Calculations on an O atom (bonded to H and C; donating an H bond to O) of intact adsorbed CF3COOH on bare α-Al2O3(0001) (coverage 0.73 per nm²) with PBEsol ΔSCF on r2SCAN+rVV10 geometries (remark: its lab check passed, but had no case like this; at best metastable, as a reacted form is lower; a bond of the surface opens) yield an O 1s core-level binding energy (CLBE, from the surface's pre-adsorption vacuum level, aligned to one measured peak) of 537.34 eV and a XPS chemical shift of O 1s from the substrate component of 1.87 eV.
Calculations on wurtzite ZnO with Be on 8.33% of the cation sites ((0001) film at -3% biaxial strain, one quasi-random Zn44Be4O48 cell, single domain) with DFT (PBEsol) (remark: not checked against measurements) yield a stiffness matrix element C11 of 219 GPa, a stiffness matrix element C12 of 136 GPa, a stiffness matrix element C13 of 124 GPa, a stiffness matrix element C33 of 286 GPa and a stiffness matrix element C44 of 34 GPa.
With r2SCAN meta-GGA, we obtain for an O atom (bonded to 1 In, 1 Ga and 2 Zn; 3.09 Å from the defect) at an O vacancy (charge 0; the missing O was bonded to 3 In; nearest metals In at 1.7 Å, In at 1.8 Å, In at 2.1 Å, Zn at 3.1 Å and In at 3.2 Å) in amorphous InGaZnO4 (a-InGaZnO4) (remark: such values missed their lab check; a learned potential made the glass) a ¹⁷O C_Q of -1.77 MHz and an EFG asymmetry parameter η of 0.26.
With DD-r2SCAN, we obtain for a tin substitutional in silicon (lowest-energy configuration for each charge state) a relaxation volume of the defect with charge 0 of 11.6 Å3, a strain derivative of the formation energy in charge state 0 under tensile biaxial strain in the (001) plane of -91 meV/% and a ∂E_form/∂ε for [110] uniaxial loading with free lateral relaxation, tensile strain positive, charge 0 of -42 meV/%.
Calculations on an In atom (bonded to 6 O; 3.91 Å from the defect) at an O vacancy (charge 0; the missing O was bonded to 2 In and 2 Zn; nearest metals Zn at 1.6 Å, In at 1.9 Å, In at 2.2 Å, Zn at 2.4 Å and In at 3.5 Å) in amorphous In-Ga-Zn-O (In:Ga:Zn = 2:1:1) with LAK on r2SCAN geometries (remark: such values missed their lab check, which had only other elements; a learned potential made the glass; the sign means little, as η is near 1) yield a ¹¹⁵In quadrupole coupling C_Q (eQV_zz/h) of 227 MHz.
Calculations on the N_O defect in a-In-Zn-O (In/Zn = 5/1) (O site, original bond lengths 1.90 Å (Zn), 2.09 Å (In), 2.22 Å (In)) with HSE06 hybrid DFT (remark: a learned potential made the glass; not checked against measurements, and a related check on crystals missed; one site in one model) yield a (+1/−1) charge transition level above the VBM of 2.30 eV.
With ωB97M-V//ωB97X-D3(BJ), we obtain for the fragmentation of gas-phase MoCl2(OH)⁺ to OH⁺ and neutral MoCl2 (remark: not checked against measurements) a dissociation energy at 0 K of 8.71 eV.
With a mean-field microkinetic model on r2SCAN+rVV10//rev-vdW-DF2 (worse than guessing on published processes), we obtain for three-step thermal Ir ALD on Ir(111) (Ir(Me-amd)(CO)2 → O2 → H2) (doses: 10 Pa for 2 s then 100 Pa for 10 s then 100 Pa for 10 s, with 5 s purges, Me-amd: N,N'-dimethylacetamidinate) (remark: this model missed its lab check; the model has no sink for the precursor's carbon, so any that stays limits growth; near this end, the cycles swing, perhaps falsely, and their mean is taken) a lowest deposition temperature within the ALD window, scanned from 50 to 400 °C of 125 °C.
With PBEsol on r2SCAN geometries, we obtain for interstitial Na in TaSi2 (space group P6222) (remark: not checked against measurements; it pushes an atom of Si off its site) an E_sol(Na) vs. bulk Na of 6.91 eV.
Calculations on a neutral Al atom interacting with a neutral Cr atom in vacuum (energies in the center-of-mass system, collision at zero impact parameter, lowest state found) with scalar-relativistic Hartree-Fock (remark: not checked against measurements) yield a closest-approach distance at 1000 eV of 0.4332 Å and a closest-approach distance at 3000 eV of 0.2834 Å.
With HSE06 hybrid DFT, we obtain for arsenic replacing silicon in beta-silicon nitride (net magnetization 1 μB (q = -2), 0 μB (q = -3)) (remark: it has rearranged away from the named sites; one charge is never the lowest (negative U)) a (−2/−3) charge transition level above the VBM of 4.80 eV and a (−2/−3) charge transition level below the CBM of 0.97 eV.
Calculations on a surface Ti atom (bonded to 2 O and 3 N, and to N of the adsorbate; 1.0 Å below the adsorbate-free surface's top heavy atom; one of 2 alike) beside adsorbed atomic N on TiN(111) slab capped by a complete O plane in place of the next N plane, with one O–H bond per three capping O atoms (at a coverage of 1.08/nm²) with PBEsol ΔSCF on r2SCAN+rVV10 geometries (remark: its lab check passed, but had no case like this; an idealized termination; a bond of the surface opens) yield a XPS chemical shift of Ti 2p3/2 from the substrate component of 0.53 eV.
With optB86b-vdW, we obtain for a 5-layer stack of BN in Ab Ba Cb Bc Cb stacking (sites lettered from the bottom, anions in capitals) (remark: not checked against measurements) an avg. ESP at layer 2 atoms minus avg. ESP at layer 1 atoms (bottom-up numbering) of 19.3 mV, an avg. ESP at layer 3 atoms minus avg. ESP at layer 2 atoms (bottom-up numbering) of -139.6 mV, an avg. ESP at layer 4 atoms minus avg. ESP at layer 3 atoms (bottom-up numbering) of -3.3 mV and an avg. ESP at layer 5 atoms minus avg. ESP at layer 4 atoms (bottom-up numbering) of -23.9 mV.
With r2SCAN+rVV10, we obtain for Sn(NMe2)4 adsorbed on bare Ge(100), with buckled dimers (p(2×2)) (undissociated, 0.78 molecules/nm²) (remark: at best metastable, as a reacted form is lower in r2SCAN+rVV10) a shortest adsorbate–surface N–Ge distance of 2.05 Å, a largest Sn-N bond length change, adsorbed minus free molecule of 0.201 Å, a largest C-N bond length change, adsorbed minus free molecule of 0.027 Å and a largest C-H bond length change, adsorbed minus free molecule of -0.013 Å.
With PBE0-D3(BJ)//ωB97X-D3(BJ), we obtain for the gas-phase dissociative ionization e⁻ + AlMe2(OPh) → AlMe(OPh)⁺ (rearranged) + CH3 + 2 e⁻ (remark: not checked against measurements) a thermodynamic threshold (T = 0 K) of 9.74 eV.
Calculations on a Zn atom (bonded to 5 O; 3.98 Å from the defect) at an O vacancy (charge 0; the missing O was bonded to 2 In and 2 Zn; nearest metals Zn at 1.8 Å, In at 1.9 Å, Zn at 2.2 Å, In at 2.5 Å and In at 2.9 Å) in amorphous In-Ga-Zn-O (In:Ga:Zn = 2:1:2) with HSE06 on r2SCAN geometries (remark: such values missed their lab check; a learned potential made the glass; it may ionize in a larger cell) yield a zinc-67 quadrupolar coupling C_Q of 11.4 MHz.